crystal; system; functional; remark; relative energy with respect to the ferroelectric Pca2_1 phase [meV per formula unit]
antipolar orthorhombic Hf0.5Zr0.5O2 (Pbca) with 12.5 cat.% Al, 6.25 cat.% Ce and charge-compensating oxygen vacancies (3.12% of O sites); zero stress, one Hf13Zr13Al4Ce2O62 special quasirandom structure (SQS); DFT (r2SCAN); not checked against measurements; 6.0
monoclinic (P21/c) ZrO2 where La and Gd occupy 3.12% and 3.12% of the cation sites and compensating vacancies occupy 1.56% of the O sites; zero stress, one Zr30LaGdO63 special quasirandom structure (SQS); DFT (r2SCAN); not checked against measurements; -31.2
monoclinic ZrO2, space group P21/c, with Y on 3.12% and Ta on 3.12% of cation sites; zero stress, one Zr30YTaO64 special quasirandom structure (SQS); DFT (LDA); not checked against measurements; -37.1
antipolar o-HfO2 (Pbca) with Te substituted at 3.12% of the cation sites; zero stress, one Hf31TeO64 special quasirandom structure (SQS); r²SCAN+rVV10; not checked against measurements; -14.7
antipolar orthorhombic (Pbca) HfO2 with Ce on 6.25% of the cation sites, with the dopants filling adjacent cation planes in turn, normal to the polar phase's c axis; Hf30Ce2O64 periodic cell, no epitaxial constraint, relaxed lattice; r²SCAN+rVV10; not checked against measurements; -16.6
(Ga, Ta)-codoped t-ZrO2 (P42/nmc) with dopants on 12.5% and 12.5% of cation sites, respectively; zero stress, one Zr24Ga4Ta4O64 special quasirandom structure (SQS); HSE06 on r²SCAN+rVV10 geometries; the same calculation in r2SCAN+rVV10 missed its lab check; -15.5
antipolar orthorhombic (Pbca) ZrO2 with Sr on 6.25% of the cation sites and compensating vacancies on 3.12% of the O sites, with the dopants filling adjacent cation planes in turn, normal to the polar phase's c axis; stress-free, Zr30Sr2O62 cell; HSE06 on r²SCAN+rVV10 geometries; not checked against measurements; -0.9
monoclinic (P21/c) Hf0.5Zr0.5O2 where La and Sc occupy 3.12% and 3.12% of the cation sites and compensating vacancies occupy 1.56% of the O sites; zero stress, one Hf15Zr15LaScO63 special quasirandom structure (SQS); DFT (PBEsol); not checked against measurements; -41.4
(Ga, Ta)-codoped t-Hf0.5Zr0.5O2 (P42/nmc) with dopants on 12.5% and 12.5% of cation sites, respectively; zero stress, one Hf12Zr12Ga4Ta4O64 special quasirandom structure (SQS); DFT (PBEsol); the same calculation in r2SCAN+rVV10 missed its lab check; -6.8
antipolar Pbca polymorph of HfO2 containing 6.25% yttrium in its cation sublattice and 3.12% fluorine in its anion sublattice; zero stress, one Hf30Y2O62F2 special quasirandom structure (SQS); DFT (LDA); not checked against measurements; -16.0
Y:ZrO2, tetragonal P42/nmc, 6.25% cation-site substitution with 1.56% compensating and 3.12% additional uncompensated O-site vacancies; zero stress, one Zr30Y2O61 special quasirandom structure (SQS); DFT (r2SCAN); the same calculation in r2SCAN+rVV10 missed its lab check; -8.8
baddeleyite-type (P21/c) HfO2 with 12.5% W substitution and 6.25% charge-compensating vacancies, both as a share of cation sites; zero stress, one Hf26W4O64 special quasirandom structure (SQS); HSE06 on r²SCAN+rVV10 geometries; not checked against measurements; -67.0
tetragonal (P42/nmc) Hf0.5Zr0.5O2 with La on 3.12% of the cation sites, Ga on 3.12% of the cation sites and compensating vacancies on 1.56% of the O sites; stress-free, one quasi-random Hf15Zr15LaGaO63 cell; HSE06 on r²SCAN+rVV10 geometries; the same calculation in r2SCAN+rVV10 missed its lab check; 6.3
monoclinic ZrO2, space group P21/c, with Gd on 12.5% and Ta on 12.5% of cation sites; zero stress, one Zr24Gd4Ta4O64 special quasirandom structure (SQS); HSE06 on r²SCAN+rVV10 geometries; not checked against measurements; -35.5
tetragonal HfO2 in P42/nmc with Zr on 75% of cation sites, dopants filling adjacent cation planes in sequence, normal to b of the polar phase; Zr24Hf8O64 periodic cell, no epitaxial constraint, relaxed lattice; DFT (LDA); the same calculation in r2SCAN+rVV10 missed its lab check; 24.6
Hf0.5Zr0.5O2 (Pbcn, SG 60) with antimony at 6.25% of cation sites, charge neutrality being kept by oxygen vacancies at 1.56% of oxygen sites; zero stress, one Hf15Zr15Sb2O63 special quasirandom structure (SQS); DFT (PBEsol); not checked against measurements; 86.4